Calculated properties

substrate-free HfO₂ film 5 cation layers thick, cut parallel to the (111) plane of the cubic Fm-3m crystal, H₂O coverage of 4 per 44 Å² on each side / r²SCAN on r²SCAN+rVV10 geometries (remark: the same calculation in r2SCAN+rVV10 missed its lab check; the film left that phase as it relaxed, and what it became depends on the search; the bare film was held to its symmetry) / energy of adsorption on the initially bare film, per H₂O (negative when energetically favoured): -1.200 eV
Pca2_1 Hf₀.₅Zr₀.₅O₂ (001) slab in vacuum (2 cation layers), polar axis along c, alternating Hf/Zr layers, substitution of 2 F for one O, 2 per face per 26 Å² cell, face polarity labels taken from the as-cut slab / HSE06 on r²SCAN+rVV10 geometries (remark: not checked against measurements; the film left that phase as it relaxed, and what it became depends on the search; rough, as the bare film leaves this phase) / oxygen-to-fluorine substitution energy of the bare film per O replaced by 2 F (reactant HF, byproduct H₂O, negative if favorable): -2.202 eV
(0001) slab in vacuum with 2 cation layers cleaved from bulk wurtzite AlN (space group P6_3mc), 2×2 cell, with 1 × (N³⁻ added on the positive face and N³⁻ taken off on the negative face) per 33 Å² cell, faces named by its polarization as cut / r²SCAN on r²SCAN+rVV10 geometries (remark: not checked against measurements; unsure, as the film's gap is nearly or fully closed in r2SCAN+rVV10; the film left that phase as it relaxed, and what it became depends on the search; the phase may yet survive in DFT; rough, as the bare film leaves this phase) / per-pair energy of adding charges to the surfaces of the bare film (negative means energetically favourable): 7.586 eV
Pca2_1 ZrO₂ (011) slab in vacuum (12 cation layers), polar c axis, F⁻ adsorption on the positive face and F-for-O substitution on the negative face, 1 of each per 38 Å² surface cell / PBEsol on r²SCAN+rVV10 geometries (remark: not checked against measurements; rough, as the bare film leaves this phase) / energy change relative to the clean slab per surface charge pair added, with HF uptake and H₂O release (negative if favourable): -1.954 eV
a free-standing (0001) film of 3 cation layers cut from wurtzite (P63mc) ZnO, 2×2 cell, with 2 × (F⁻ added on the positive face and H⁺ added on the negative face) per 36 Å² cell / LDA on r²SCAN+rVV10 geometries (remark: not checked against measurements; rough, as the bare film leaves this phase) / HF adsorption energy per pair of charges placed on the faces, relative to the clean slab (negative if exothermic): -1.321 eV
a free-standing (0001) film of 4 cation layers cut from wurtzite (P63mc) GaN, 2×2 cell, with 3 × (F⁻ added on the positive face and H⁺ added on the negative face) per 35 Å² cell / one-shot HSE06 on r²SCAN+rVV10 orbitals and geometries (remark: not checked against measurements; rough, as the bare film leaves this phase) / HF adsorption energy per pair of charges placed on the faces, relative to the clean slab (negative if exothermic): -3.063 eV